Calculated properties

formula & symmetry & case & theory & remark & ionisation energy [eV] & measured \\
\hline
6H-CdI$_{2}$ & P-3m1 & sheet, number of layers: 3 & PBEsol & - & 6.26 & - \\
BaSnO$_{2}$ (barium tin oxide) & P2$_{1}$/c & (010) slab, 16.4 Å thick & PBE & - & 3.11 & - \\
SnGeTe$_{2}$ & Cm & (010) slab, 8.6 Å thick & revPBE & - & 4.63 & - \\
MgZn$_{3}$S$_{2}$Se$_{2}$ & P3m1 & (11-20) slab, 8.0 Å thick & r²SCAN & - & 6.26 & - \\
As2Se3 & C2/m & sheet, 1 layer & PBE+D3(BJ) & - & 5.11 & - \\
HfSnS$_{4}$ (hafnium tin sulfide) & C2/m & sheet, layer number N = 1 & LDA & - & 6.71 & - \\
In$_{2}$SeS & P-3m1 & sheet, number of layers: 2 & LDA & - & 6.06 & - \\
zircon GdVO$_{4}$ & - & (110) slab, 7.7 Å thick & PBE & - & 7.35 & - \\
GaAl$_{2}$P$_{3}$ (gallium aluminum phosphide) & Imm2 & (010) slab, 17.4 Å thick & WC & - & 5.55 & - \\
HfSSe & Cm & sheet, number of layers: 2 & r2SCAN+D3(BJ) & doubtful & 6.07 & - \\
ZrO2 & P42/nmc & (100) surface, 7.1 Å film & HSE06@PBE & - & 6.89 & - \\
WSSe & P-3m1 & sheet, number of layers: 2 & HSE06@PBE & - & 5.79 & - \\
PbSeO$_{3}$ & P2$_{1}$/m & sheet, number of layers: 2 & rev-vdW-DF2 & - & 6.09 & - \\
ScAlN$_{2}$ (scandium aluminum nitride) & R3m & (11-20) slab, 6.6 Å thick & rSCAN & - & 4.50 & - \\
RbF & Fm-3m & (001) surface, 13.7 Å film & PBE & - & 5.64 & - \\
cubic SrF$_{2}$ & - & (311) slab, 8.8 Å thick & r2SCAN+D3(BJ)-ATM & - & 6.84 & SrF2 (Fm-3m): ionisation energy = 10.96 eV (printed as work function, Fermi energy plus half the gap) \\